Q: What does HSE06 + spin-orbit coupling give for holes in K2S5 (space group P212121)?
A: The Seebeck coefficient S at T = 900 K and doping concentration 1e+18 cm⁻³ is 760 μV K⁻¹, the Seebeck coefficient S at T = 900 K and doping concentration 1e+19 cm⁻³ is 562 μV K⁻¹, the Seebeck coefficient S at T = 900 K and doping concentration 1e+20 cm⁻³ is 364 μV K⁻¹ and the Seebeck coefficient S at T = 900 K and doping concentration 1e+21 cm⁻³ is 170 μV K⁻¹.

Task: estimate the HSE06 + spin-orbit coupling result for p-type transport in tetragonal MgBeTe₂ (space group I4̄2d, no. 122).
Answer: Seebeck coefficient S at T = 900 K and doping concentration 1e+18 cm⁻³ 644 μV K⁻¹, Seebeck coefficient S at T = 900 K and doping concentration 1e+19 cm⁻³ 447 μV K⁻¹, Seebeck coefficient S at T = 900 K and doping concentration 1e+20 cm⁻³ 255 μV K⁻¹ and Seebeck coefficient S at T = 900 K and doping concentration 1e+21 cm⁻³ 101 μV K⁻¹